First-principles data

compound	symmetry	method	result
monoclinic Au4Pd2Ba3	C2/m	r²SCAN	interband ε2 (0.5 eV) 24; interband ε2 (0.75 eV) 7.8; interband ε2 (1 eV) 7.7; interband ε2 (1.25 eV) 12; interband ε2 (1.5 eV) 13; interband ε2 (2 eV) 10
tetragonal PdIrTi6	I4/mmm	r²SCAN	colour CIELAB (L*) 78; colour CIELAB (a*) 4; colour CIELAB (b*) 4; colour CIELAB (C*) 6
monoclinic PNH2F2	P2_1/c	r²SCAN+rVV10 shifted to the HSE06 gap	onset of direct absorption at 1 per μm 5.84 eV; theoretical onset above band gap 0.06 eV; onset of direct absorption at 10 per μm 5.92 eV; direct absorption at 589 nm 0.00 per μm; efficiency of an ideal solar cell 0.5 μm thick by direct absorption 0.0 %
CaCu2ZnAl	Imm2	r²SCAN	quadrupole coupling size (Zn) 9.61 MHz; highest NQR line (Zn) 2.73 MHz; field gradient Vzz (Al) -0.92 ×10²¹ V/m²; field gradient's asymmetry (Al) 0.46; quadrupole coupling size (Al) 3.26 MHz; highest NQR line (Al) 0.943 MHz
orthorhombic ZnPu2Si3	Fmmm	r²SCAN	plasma frequency 1.53 eV; rms Fermi velocity 1.49 ×10⁵ m/s; resistivity times mean free path 35.7 ×10⁻¹⁶ Ω m²; lowest plasma frequency 1.30 eV; highest plasma frequency 1.78 eV; resistivity times mean free path along best axis 27.7 ×10⁻¹⁶ Ω m²
MnUSe4	P2/m	HSE06	theoretical band gap 0.00 eV
monoclinic C2H8Cl2CuN4	C2/c	r²SCAN+rVV10	field gradient Vzz (Cu) -9.05 ×10²¹ V/m²; field gradient's asymmetry (Cu) 0.03; quadrupole coupling size (Cu) 48.1 MHz; highest NQR line (Cu) 24.1 MHz
monoclinic C6H8N2O4	P2_1/c	r²SCAN+rVV10	hole mass (at 21° from a) 3.7 m_e; hole mass (at 11° from [101]) 4.0 m_e; hole mass (along b) 19 m_e
tetragonal Au12PdMg3	P4/mmm	r²SCAN	formation energy -0.32 eV/atom
Ca2Ta2O7	C2/m	r²SCAN with spin–orbit coupling	valence spin splitting 0.00 meV; valence spin splitting coefficient α 0.00 eV Å; conduction spin splitting 0.00 meV; conduction spin splitting coefficient α 0.00 eV Å
triclinic Cr12BP3	P1	r²SCAN	mean Bader basin volume (Cr) 11.4 Å³; mean Bader basin volume (B) 11.5 Å³; mean Bader basin volume (P) 16.3 Å³
orthorhombic TiCuBaS3	Cmcm	r²SCAN	effective density of valence states at 300 K 4.9e+20 per cm³; distance to the next valence band of its spin 0.00 eV; distance to the valence top of the other spin 0.56 eV
monoclinic PuBeBaN3	P2_1/m	r²SCAN	states at the Fermi level 0.15 per eV per atom
Sc3TaCo4	Pmmm	r²SCAN	unscreened plasma energy of free electrons 3.65 eV; least unscreened plasma energy over polarisations 2.83 eV; lowest plasmon 14.80 eV; sunlight absorbed by an opaque piece 50 %; daylight through a 10 nm film 21 %; width of hyperbolic range 0.00 eV
orthorhombic SnLa3Sb	Cmmm	r²SCAN+rVV10	absorption of a small sphere in water (400 to 700 nm) 16 μm²/μm³; absorption of a small sphere in water (700 to 1350 nm) 6.5 μm²/μm³
La3Ag4Si2	C2/m	r²SCAN	shear modulus 32.9 GPa; Young's modulus 85.9 GPa; Poisson ratio 0.31; density 6.91 g/cm³; hydrostatic bulk modulus 70.7 GPa; universal anisotropy index 0.28